optB88-vdW gives PbVO3 in P21/m (ferromagnetic) a net magnetization of 0.20 μB per atom.

hybrid DFT (HSE06) gives double perovskite Ba2CuOsO6 (ε_biax = -4.5% in the (001) plane, all other strains zero) (remark: doubtful: the run may have ended in a false, metastable or unconverged electronic or spin state) a net magnetization of 0.30 μB per atom.

DFT (r2SCAN) predicts that Rb2CoF6 in Fm-3m (uniaxial strain ε = -3.6% along [001]) has a net magnetization of 0.56 μB per atom.

LAK predicts that Fe4Ir2GaSn in P-4m2 (on the lattice of Fe4Ir2GaGe) has a net magnetization of 1.45 μB per atom.